First-principles data

Task: estimate the r2SCAN result for Ca2VPt7P3 [I-4m2] (remark: the magnetic order is undecided).
Answer: net magnetic moment μ 0.0 Bohr magnetons per atom

Task: estimate the r2SCAN+rVV10 result for monoclinic Pb₂TeO₅ [C2/c].
Answer: net magnetic moment μ 0.0 Bohr magnetons per atom

Task: estimate the HSE06+D3 result for rhombohedral CuAlP₂Se₆ [R3].
Answer: net magnetic moment μ 0.0 Bohr magnetons per atom

Task: estimate the r2SCAN result for rhombohedral Sm₂Fe₄Co₁₃ [R3m] (remark: 4f moments left out).
Answer: net magnetic moment μ 1.7 Bohr magnetons per atom

Task: estimate the r2SCAN result for monoclinic SrZnAl [C2/m].
Answer: net magnetic moment μ 0.0 Bohr magnetons per atom

Task: estimate the r2SCAN+rVV10 result for orthorhombic FeSn₁₅Te₁₆ [Fmm2].
Answer: net magnetic moment μ 0.0 Bohr magnetons per atom

Task: estimate the HSE06+D3 result for trigonal BiGa₃₅Se₃₆ [P3m1].
Answer: net magnetic moment μ 0.0 Bohr magnetons per atom

Task: estimate the r2SCAN+U result for trigonal Ta₂MoO₆ [P-31m].
Answer: net magnetic moment μ 0.0 Bohr magnetons per atom

Q: What does r2SCAN+rVV10 give for In2Ti2O7 [Fd-3m]?
A: The net magnetic moment μ is 0.0 Bohr magnetons per atom.

Q: What does r2SCAN give for CaCd2 [Imma]?
A: The net magnetic moment μ is 0.0 Bohr magnetons per atom.

Task: estimate the r2SCAN+rVV10 result for LiSr2ReN4 [P21/m].
Answer: net magnetic moment μ 0.0 Bohr magnetons per atom

Q: What does r2SCAN+rVV10 give for cubic Pb₁₅BiSe₁₆ [Im-3m]?
A: The net magnetic moment μ is 0.0 Bohr magnetons per atom.